Simulation summary

Br at the Cu(111)/TiN(111) coincidence interface with N-terminated TiN (lowest-energy site, one solute atom per 0.66 nm², 4:3 surface unit cell match, twist angle 30°, TiN strain -2.4% and -2.4%) was studied in r²SCAN (remark: an idealized interface, with no sites tried inside the TiN), where its shortest Br–Cu interatomic distance involving the solute equals 2.38 Å, its shortest Br–N interatomic distance involving the solute equals 2.70 Å, its Bader charge of the bromine solute equals -0.40 e and its V_Voronoi of the Br solute equals 12.6 Å³.